First-principles data

Within HSE06 on r²SCAN geometries, an H atom (of a hydroxyl; nearest O at 0.999 and 1.60 Å; its O has Zn at 1.93 Å (which has 4 O), Zn at 2.04 Å (4 O), In at 2.23 Å (6 O)) at interstitial H (charge -1; as a hydroxyl; nearest metals Ga at 2.3 Å, Zn at 2.5 Å, Zn at 2.6 Å, In at 3.0 Å and Zn at 3.1 Å) in amorphous InGaZnO4 generated with a cooling rate of 3 K/ps (remark: such values missed their lab check, which had only other elements; a learned potential made the glass; it may ionize in a larger cell; metals trap two of the electrons, and in HSE06 such forms are almost never as stable as charge +1) is found to have a ²H quadrupole coupling constant C_Q of 0.189 MHz and a quadrupolar asymmetry of 0.08.